Q: What does PET-OMat-S (machine-learned potential) give for Al2 Mg2 Ni1 Pd3 (I4mm, tetragonal)?
A: The ΔH_f is -0.72 eV per atom.

Task: estimate the HSE06 result for Ba1 F6 Mo1 (R-3, rhombohedral).
Answer: largest local magnetic moment (spin contribution) 1.288 μ_B

Task: estimate the PBEsol result for Hg1 Zr5 (P4/mmm, tetragonal).
Answer: atomic volume 21.8 Å³ per atom

Q: What does BEEF-vdW give for Hg3 S1 Te2 (Imm2, orthorhombic)?
A: The B_0 is 33 GPa.

Task: estimate the r2SCAN result for Al2 As3 B2 P1 (Cm, monoclinic).
Answer: lowest zone-center optical phonon frequency (negative if imaginary) 87.79 1/cm

Task: estimate the PBEsol result for Ag2 Si1 Sn1 Sr1 (I4mm, tetragonal).
Answer: average DOS within approximately ±0.2 eV of the Fermi level 0.314 states/eV per atom, shear modulus (VRH average) 32.22 GPa, Hill Young's modulus E_H 83.94 GPa, elastic constant C11 120.4 GPa, elastic constant C12 26.92 GPa and elastic constant C13 58.00 GPa

Task: estimate the OFR2 result for Al1 Nb1 Rh1 Ru1 (P4mm, tetragonal).
Answer: atomic volume 14.4 Å³ per atom

Task: estimate the MS-B86bl result for zirconium disilicide (Cmcm, orthorhombic) (-1.5% uniaxial deformation along [100]).
Answer: average DOS within approximately ±0.2 eV of the Fermi level 0.224 states/eV per atom, energy relative to the unstrained structure 2.437 meV per atom and σ (uniaxial, tension positive) -3.053 GPa

Task: estimate the vdW-DF-C09 result for Co1 Ru1 Sc2 (Fm-3m, cubic).
Answer: atomic volume 15.2 Å³ per atom

Q: What does r2SCAN give for zinc sulfide (R3m, rhombohedral) (cell parameters taken from ZnSe)?
A: The lowest zone-center optical phonon frequency (negative if imaginary) is 59.31 1/cm, the mean clamped-ion dielectric constant is 5.486, the orientationally averaged refractive index in the long-wavelength limit is 2.342 and the refractive index difference n_e − n_o is 0.010.
Measurements on unstrained ZnS (cubic, F-43m) find an electronic permittivity of 5.13. Measurements on unstrained ZnS (phase not stated) find a refractive index of 2.356 (Ag-activated). Measurements on unstrained ZnS (wurtzite, P63mc) find a size of the birefringence of 0.004 (single crystal, at 1400 nm).

Q: What does PBEsol give for C49 titanium disilicide (Cmcm, orthorhombic)?
A: The λ_ep is 0.188 and the average distance an electron travels between collisions at room temperature is 14.09 nm.

Q: What does LDA give for As1 Ga3 In1 P3 (R3m, rhombohedral)?
A: The computed VBM–CBM gap is 0.62 eV.